Computed values

Crystal & System & Theory & Remark & Result \\
\hline
gaseous Ru(allyl)(CO) & name: (allyl)(carbonyl)ruthenium & ωB97M-V//ωB97X-D3(BJ) & not checked against measurements; a ground state's spin is unsure & negative-ion vertical detachment energy 1.07 eV \\
MoOI(ads) → MoO(ads) + I(ads) on Si-terminated Mo$_{3}$Si(110) & - & RPBE//rev-vdW-DF2 & - & activation energy from the adsorbed reactant 0.46 eV \\